r²SCAN+rVV10 predicts that Ca3Sb2Te2S4 [R-3m, #166] has a modulus of rigidity of 25.2 GPa, a Young's modulus E of 62.8 GPa, a transverse contraction ratio of 0.25, a density ρ of 4.30 g/cm3, a bulk modulus of elasticity of 39.3 GPa and a universal anisotropy factor AU of 0.87. r²SCAN predicts that Sr8AgGa2 [C2/m, #12] has a modulus of rigidity of 10.6 GPa, a Young's modulus E of 26.6 GPa, a transverse contraction ratio of 0.26, a density ρ of 3.68 g/cm3, a bulk modulus of elasticity of 17.6 GPa and a universal anisotropy factor AU of 1.1. r²SCAN gives V5Ga [Cmmm, #65] a modulus of rigidity of 73.3 GPa, a Young's modulus E of 188 GPa, a transverse contraction ratio of 0.28, a density ρ of 6.55 g/cm3, a bulk modulus of elasticity of 145 GPa and a universal anisotropy factor AU of 0.22. r²SCAN gives SrCa2Al2Ge2 [Immm, #71] a modulus of rigidity of 38.4 GPa, a Young's modulus E of 91.4 GPa, a transverse contraction ratio of 0.19, a density ρ of 3.36 g/cm3, a bulk modulus of elasticity of 48.5 GPa and a universal anisotropy factor AU of 0.16.